{"formula": "Y2Sc2AlInN6", "sg": "Cm", "xc": "vdW-DF-C09", "remark": "doubtful: it includes the strain energy of another functional's geometry", "E_mix (ref. Y₂Sc₃InN₆ and Y₂Al₃InN₆, both C2/m) [meV atom⁻¹]": 36.29}